{"compound": "MoW3GeSi7", "space_group": "Cm", "system": "under biaxial strain of -1.2% in the (001) plane", "method": "r2SCAN+rVV10", "electronic DOS in a window of about ±0.4 eV centered on the Fermi energy [states/eV per atom]": 0.103}
{"compound": "Li2AuSn intermetallic", "space_group": "F-43m", "method": "r2SCAN", "lowest zone-center optical phonon frequency (negative if imaginary) [1/cm]": 111.9}
{"compound": "Ti2Cl3I3", "space_group": "Amm2", "system": "-0.5% strain applied along the [100] axis", "method": "optB88-vdW", "net spin moment [μ_B/atom]": 0.0}
{"compound": "lead mercury selenide (Pb3HgSe4)", "space_group": "R-3m", "method": "GFN1-xTB (tight binding)", "lowest zone-center optical phonon frequency (negative if imaginary) [1/cm]": 48.84}